compound  space group  theory  magnitude of e²qQ/h at the Zn site [MHz]  highest zero-field quadrupole resonance frequency of the Zn nuclei [MHz]  principal EFG component Vzz at the Bi site [×10²¹ V/m²]  (Vxx − Vyy)/Vzz at the Bi site  magnitude of e²qQ/h at the Bi site [MHz]  highest zero-field quadrupole resonance frequency of the Bi nuclei [MHz]
Pd2ZnBi  P4/mmm, #123  DFT-r2SCAN  7.09  2.13  -1.28  0.00  13.0  2.17